Computed values

formula, symmetry, functional, result
Sc3RuAl3Ge2, #189, r2SCAN meta-GGA, 3d-projected local density of states at the Fermi level per eV per scandium atom 0.40; 4d-projected local density of states at the Fermi level per eV per ruthenium atom 0.19; 3p-projected local density of states at the Fermi level per eV per aluminum atom 0.10; 4s-projected local density of states at the Fermi level per eV per germanium atom 0.004; 4p-projected local density of states at the Fermi level per eV per germanium atom 0.077
RbH2I3O9, #1, r2SCAN meta-GGA, elastic stiffness constant C24 0.1 GPa; elastic stiffness constant C25 3.1 GPa; elastic stiffness constant C26 4.4 GPa; elastic stiffness constant C34 -2.4 GPa; elastic stiffness constant C35 4.1 GPa; elastic stiffness constant C36 1.3 GPa
Y3Au2In, P4/mmm, r2SCAN meta-GGA, imaginary part of the interband dielectric function at 0.5 eV 66; imaginary part of the interband dielectric function at 0.75 eV 44; imaginary part of the interband dielectric function at 1 eV 19; imaginary part of the interband dielectric function at 1.25 eV 20; imaginary part of the interband dielectric function at 1.5 eV 17; imaginary part of the interband dielectric function at 2 eV 14
K2PdAs2, #63, r²SCAN+rVV10, elastic stiffness constant C11 42.9 GPa; elastic stiffness constant C12 17.4 GPa; elastic stiffness constant C13 7.6 GPa; elastic stiffness constant C22 35.5 GPa; elastic stiffness constant C23 24.1 GPa; elastic stiffness constant C33 56.8 GPa
C11H22N2S4, P21, r²SCAN+rVV10, number of electrons in occupied 2p states per C atom 2.9; occupied C 2p band center relative to the valence band maximum -5.40 eV; number of electrons in occupied 1s states per H atom 0.7; occupied H 1s band center relative to the valence band maximum -5.55 eV; number of electrons in occupied 2p states per N atom 3.2; occupied N 2p band center relative to the valence band maximum -5.67 eV
Co2AlO4, #74, r²SCAN+U, c-axis electron effective mass 0.77 m_0; electron effective mass m_e* along the b direction 1.1 m_0; m_e*[100] 1.2 m_0
zinc orthosilicate-V, -, r²SCAN shifted to the HSE06 gap, "E_onset (direct absorption, α = 1/μm) 5.39 eV; calculated blueshift of the absorption onset from the bandgap 1.17 eV; E_onset (direct absorption, α = 10/μm) 6.34 eV; direct absorption coefficient at 589 nm 0.00 per μm; ideal PCE at 0.5 μm absorber thickness (direct transitions only) 0.0 %"
Sr2CuCl6, #14, r²SCAN+U+rVV10, shortest Cu–Cl distance 2.28 Å; shortest Sr–Cl distance 2.93 Å
Tl2HfBr6 (thallium hafnium bromide), #148, HSE06 hybrid DFT, calculated band gap E_g 4.1 eV
Hf5Co4Zn, P4/mmm, r2SCAN meta-GGA, volume scaling exponent of the magnetic moment 1.31; bulk modulus B 144 GPa
CaY2Zn6, #191, r2SCAN meta-GGA, first-neighbor distance r(Zn–Zn) 2.55 Å; shortest Y–Zn distance 3.12 Å; shortest Ca–Zn distance 3.13 Å
HfTaMo14, #65, r2SCAN meta-GGA, absorption cross section per unit volume of a small sphere in water from 400 to 700 nm 9.6 μm²/μm³; absorption cross section per unit volume of a small sphere in water from 700 to 1350 nm 3.8 μm²/μm³